Simulation summary

| Formula | Space group | Method | CIE L* | CIE a* | Color parameter b* | CIELAB chroma C* |
|---|---|---|---|---|---|---|
| orthorhombic PtNi2LaB | Imma | r²SCAN | 78 | 1 | 5 | 5 |
| hexagonal Pd6Ca2Sb3 | P-62m | r²SCAN | 79 | -1 | -1 | 1 |
| orthorhombic CuIrZr2 | Pmc21 | r²SCAN | 77 | 1 | 2 | 2 |
| tetragonal Ga2CuSe4 | P-42m | r²SCAN | 48 | 0.00 | -10 | 10 |
| cubic InMgLa2 | Fm-3m | r²SCAN | 80 | 1 | -5 | 5 |
| tetragonal CdPd2Yb2 | P4/mbm | r²SCAN | 84 | -5 | 12 | 13 |
| rhombohedral AuPtPd2Sc4 | R-3m | r²SCAN | 71 | 9 | 30 | 31 |
| Pd4Pt3Zn2 | C2/m | r²SCAN | 86 | 0.00 | 5 | 5 |
| tetragonal Ni9NdSi2 | I41/amd | r²SCAN | 85 | -1 | 4 | 4 |
| tetragonal Zn7AgLa2 | P-4m2 | r²SCAN | 82 | 2 | 0.00 | 2 |
| monoclinic Ir2RhAc4 | C2/m | r²SCAN | 74 | -1 | 0.00 | 1 |
| SrAgP | P-6m2 | r²SCAN | 70 | -3 | -6 | 6 |
| rhombohedral In2Hf2C | R-3m | r²SCAN | 78 | 1 | 3 | 3 |
| cubic ZrHf3CN3 | Pm-3m | r²SCAN | 92 | -12 | 42 | 44 |
| orthorhombic CsH2Te | Cmcm | r2SCAN+rVV10 | 49 | -9 | -11 | 14 |
| orthorhombic AuSr2Te | Cmcm | r2SCAN+rVV10 | 56 | -3 | -14 | 14 |
| tetragonal ZnRhTi2 | P4/mmm | r²SCAN | 77 | 3 | 8 | 8 |
| hexagonal ZnAgY | P63/mmc | r²SCAN | 85 | -2 | 22 | 22 |
| Ba2Ni5Sn4 | C2/m | r²SCAN | 71 | 4 | 4 | 6 |
| orthorhombic CuPt2Ta | Pmmn | r²SCAN | 78 | 1 | -1 | 1 |
| cubic Ir2TaLi | Fm-3m | r²SCAN | 77 | 9 | 14 | 17 |
| orthorhombic Zn2Ba | Imma | r²SCAN | 79 | 0.00 | -5 | 5 |
| tetragonal ZnAu4Sr2Si3 | P-4m2 | r²SCAN | 79 | -1 | -1 | 1 |
| orthorhombic NiErGe3 | Cmmm | r²SCAN | 79 | 0.00 | 4 | 4 |
| hexagonal AlZr4C2Se | P-6m2 | r²SCAN | 72 | -1 | 6 | 6 |
| rhombohedral Mn2Pu | R-3m | r²SCAN | 82 | -1 | 7 | 7 |
| hexagonal Ga4Cu6Sr | P-6m2 | r²SCAN | 85 | 2 | 11 | 11 |
| monoclinic GaIn6Mg2 | C2/m | r²SCAN | 96 | 0.00 | 0.00 | 0.00 |
| NbAs | Cmcm | r²SCAN | 77 | 0.00 | 4 | 4 |
| tetragonal Al5GaTi4 | P4/m | r²SCAN | 76 | 0.00 | 2 | 2 |
| tetragonal Au4Mg4Ba | P42/nmc | r²SCAN | 87 | 0.00 | 5 | 5 |
| rhombohedral RhLa2Se | R-3m | r2SCAN+rVV10 | 67 | 3 | -4 | 5 |